* Al at the coincidence interface of Mo(110) with Ti-terminated TiN(111), one solute atom per 0.98 nm², matched at 14:13 surface cells, rotated by 0.8°, TiN strained by 0.2% and -2.7%: DFT-PBEsol (remark: not checked against measurements; an idealized interface, with no sites tried inside the TiN) solute binding energy at the most stable site relative to a substitutional site in bulk Mo, negative if bound -0.11 eV
* pristine (0001) facet of α-phase Al₂O₃, surface Al atom (bonded to 3 O, and to C and Zn of the adsorbate; 0.3 Å above the adsorbate-free surface's top heavy atom) beside intact adsorbed ZnEt2, coverage 0.73 per nm²: r²SCAN+rVV10 (remark: at best metastable, as a reacted form is lower) minimum Al–O bond length 1.71 Å, d_max(Al–O) 1.72 Å, d(Al–C_ads) 2.31 Å, d(Al–Zn_ads) 2.71 Å
* Si, nearest-neighbor Au_Si–Al_Si pair, charge +1, spin 1/2, about Cs symmetry, nucleus: Si with 4 Si at 2.35 to 2.36 Å, 3.77 Å from the atom with the most spin: DFT-HSE06 (remark: the isotropic part lacks core polarization) ²⁹Si HFC Axx (principal value of smallest magnitude) -5.95 MHz, middle principal silicon-29 HFC value by magnitude -6.14 MHz, ²⁹Si principal hyperfine coupling constant of largest magnitude -15.8 MHz
* amorphous InGaZnO4, In atom (bonded to 4 O; to 5 O without the defect; 2.52 Å from the defect) at an O vacancy (charge +2; the missing O was bonded to 3 In and 1 Ga; nearest metals Ga at 2.1 Å, In at 2.3 Å, In at 2.4 Å, In at 2.5 Å and Zn at 3.1 Å): DFT-r2SCAN (remark: not checked against measurements; a learned potential made the glass; includes a lasting rearrangement of the glass; without the cell's charged background, about 0.2 eV higher per unit of positive charge; with the core hole its sign may differ) In 1s binding energy shift without final-state effects, relative to the In average in the defect-free film 0.46 eV, initial-state ΔBE(In 1s) vs. the same atom without the defect 0.60 eV
* Pd [Fm-3m], N trapped at a vacancy, N next to 5 Pd, including the vacancy's formation, N taken from NH3 with release of H2: r²SCAN+rVV10 on rescaled r²SCAN geometries (remark: not checked against measurements; run without spin, though r2SCAN would give the crystal moments) energy of solution ΔE_sol (ZPE not included) 3.19 eV, dissolution energy with r2SCAN zero-point correction 2.76 eV
* (CH₃)₂NNH₂* dissociation into N(CH₃)₂* and NH₂* on F-precovered Ir(111) (9.7 F/nm²), 1.03 nm² cell: r²SCAN+rVV10//rev-vdW-DF2 (remark: the same calculation in rev-vdW-DF2 missed its lab check on clean surfaces' barriers; the barrier may be too low, as DFT didn't follow the whole path; any barrier to entering the layer is left out) transition-state energy referenced to the vapor-phase reactant -3.34 eV
* Al₂Ti [Cmmm, No. 65], Al randomly substituted for Ti, 6.2 per 100 lattice sites, or 19% of the Ti sites: DFT-PBEsol typical dNN(Ti–Ti) 2.97 Å, typical nearest-neighbor distance from Ti to Al 2.72 Å, typical dNN(Al–Al) 2.76 Å
* an isolated pair of neutral Be and K atoms, lowest electronic state found, head-on collision, by centre-of-mass energy: scalar-relativistic LDA (remark: not checked against measurements) distance of closest approach at 1000 eV 0.2755 Å, distance of closest approach at 3000 eV 0.1516 Å
* Er-doped layered hexagonal AlN (33.3% of cation sites, layers held flat), stress-free, one quasi-random Al32Er16N48 cell: HSE06 on r²SCAN+rVV10 geometries (remark: not checked against measurements; 4f levels left out) valence band offset relative to the wurtzite phase (anion-aligned) 1.07 eV, lowest unoccupied level relative to that of the wurtzite phase, aligned at the anions -0.42 eV
* isolated neutral Zn–Re atom pair, lowest electronic state found, relative to the separate atoms: scalar-relativistic Hartree-Fock (remark: not checked against measurements) interatomic potential at 0.35 Å 7874.8 eV, interatomic potential at 0.4 Å 5319.5 eV, interatomic potential at 0.45 Å 3726.7 eV, interatomic potential at 0.5 Å 2679.0 eV, interatomic potential at 0.6 Å 1424.5 eV, interatomic potential at 0.7 Å 773.2 eV
* isolated neutral He–Hf atom pair, lowest electronic state found, relative to the separate atoms: scalar-relativistic r²SCAN (remark: not checked against measurements; lacks spin-orbit coupling, which matters here) interatomic potential at 1.2 Å 9.054 eV, interatomic potential at 1.3 Å 5.813 eV, interatomic potential at 1.4 Å 3.737 eV, interatomic potential at 1.5 Å 2.427 eV, interatomic potential at 1.6 Å 1.612 eV, interatomic potential at 1.8 Å 0.802 eV
* elementary step BHOC(CF₃)(CHC(CF₃)(O))* → BH* + hfac* over Cu(111), hfac: hexafluoroacetylacetonate: RPBE//rev-vdW-DF2 (remark: not checked against measurements) ΔrE for separately adsorbed species 0.12 eV
* gas-phase ion-pair formation e⁻ + triaz → (CH3)2CHNNNC(CH3)2⁺ + H⁻ + e⁻, parent molecule: the neutral radical of the 1,3-diisopropyltriazenido ligand: ωB97M-V//ωB97X-D3(BJ) (remark: not checked against measurements) thermochemical threshold at 0 K 8.52 eV
* dissociative (e,2e) reaction of gas-phase GaHBr leading to neutral GaH and the Br⁺ ion: PBE0-D3(BJ)//ωB97X-D3(BJ) (remark: not checked against measurements) thermochemical threshold at 0 K 14.23 eV
* the reaction W(OH)* → WO* + H* on Si-terminated tetragonal WSi2(112): RPBE//rev-vdW-DF2 (remark: this method puts whole depositions too far uphill) ΔrE for separately adsorbed species -0.50 eV
* surface reaction Al(CH₃)₂(ads) + MoCl₅(ads) → Al(CH₃)₂Cl(ads) + MoCl₄(ads) on Mo(111): rev-vdW-DF2 (remark: this method puts whole depositions too far uphill) ΔrE for separately adsorbed species -0.56 eV
* freestanding (001)-oriented brookite (Pbca) TiO₂ film 6 cation layers thick, indexed on a 9.2 × 5.4 × 5.1 Å cell, with 7 H2O taken up on each face per 50 Å² cell: LDA on r²SCAN+rVV10 geometries (remark: not checked against measurements; these methods wrongly put other TiO2 phases below rutile) energy relative to bulk rutile (P42/mnm) and isolated H₂O at 0 K -443.8 meV per cation, bulk transformation energy from rutile (P42/mnm) to the polymorph from which the slab was cut -31.7 meV per cation
* Si₃Ge in the P-4m2 structure with 2.08% substitution of Ge by As (2.5×10²⁰ cm⁻³), ordered alloy, periodic array of neutral dopants, at the undoped r2SCAN lattice, site symmetry -42m: DFT-r2SCAN (remark: not checked against measurements) average first-shell distance around arsenic 2.431 Å, shift of As away from its nominal lattice site 0.00 Å, mean radius R1 of the replaced atom's first coordination shell in the dopant-free host 2.396 Å
* B in place of Al at the 180° domain wall on (10-10) in wurtzite AlN, the zigzag inversion boundary IDB*, charge 0, one defect per 185 Å² of wall: LDA on r²SCAN+rVV10 geometries (remark: not checked against measurements) trapping energy of the defect at the domain wall, positive if attractive 0.146 eV, magnitude of the defect energy difference between the two domains 0.000 eV
* SiF₃CH₃* dissociation to CH₃* + SiF₃* on Si-terminated TiSi₂ (C54) (111): r²SCAN+rVV10//rev-vdW-DF2 (remark: not checked against measurements) ΔrE for separately adsorbed species 0.07 eV
* InGaZnO₄ in the R3m structure with 11.1% Hf occupancy of the Zn positions (dopant density 1.4×10²¹ cm⁻³), crystal with Ga and Zn in separate layers, periodic array of neutral dopants, at the undoped r2SCAN lattice, no spin-orbit coupling: LAK on r²SCAN geometries (remark: not checked against measurements) host-core-aligned shift of the valence band maximum (VBM) with doping -0.199 eV, unfolded weight at the valence band edge Ev 68 %, percentage contribution of hafnium to the valence band maximum (VBM) 0.3 %, host-core-aligned shift of the conduction band minimum (CBM) with doping -0.050 eV, band-unfolding weight of the CBM state 99 %, Hf-projected weight of the conduction-band edge 1.0 %
* hP12-WB₂ [P6₃/mmc, No. 194]: rev-vdW-DF2 shortest B-B interatomic distance 1.737 Å, closest B-W contact 2.219 Å, shortest W-W interatomic distance 3.009 Å
* half-cell reaction [SbF₃(OH)₃]⁻ + 2 H⁺ + 2 e⁻ ⇌ [SbF₃(OH)]⁻ + 2 H₂O (aqueous): ωB97M-V/C-PCM//B3LYP-D4 with no outer waters (remark: the same calculation in ωB97M-V/SMD missed its lab check) standard reduction potential E° versus the standard hydrogen electrode 0.51 V
* Σ83 (735)[11-2] symmetric tilt grain boundary in rock-salt TiC: DFT-r2SCAN (remark: not checked against measurements) ideal work of separation referenced to relaxed pristine surfaces 5.78 J/m2, W_sep (perfect crystal, cleaved on the boundary planes) 8.61 J/m2